Simulation summary

Calculations on the reaction O-MoCl4* + H2S → O-MoCl3(SH)* + HCl (co-reactant's ligand exchange; following O-H* + MoCl5 → O-MoCl4* + HCl; the grafted Mo is bonded to one O of the surface) on low-cristobalite SiO2(101) with 4.9 single silanol groups per square nanometre (slab model with a 1.63 nm² lateral cell) with HSE06-D3(BJ)//r2SCAN+rVV10 with a ωB97M-V cluster correction (remark: r2SCAN+rVV10 missed its lab check on barriers) yield an activation barrier (largest rise from a minimum to a saddle) of 0.74 eV, a transition-state energy (relative to the separated reactants) of 0.08 eV and a reverse barrier (largest rise from a minimum to a saddle) of 0.48 eV.